Simulation summary

compound  method  stretched C–C distance of the dissociating bond in the transition state [Å]  abs(ν_imag) at the TS, rigid slab [cm-1]  net adsorbate charge at the transition state from Bader analysis [e]  E_ZPE(TS) − E_ZPE(IS) [eV]
C₂H₂(a) → 2 CH(a) over Ir(100)  rev-vdW-DF2  2.02  512  -0.48  -0.08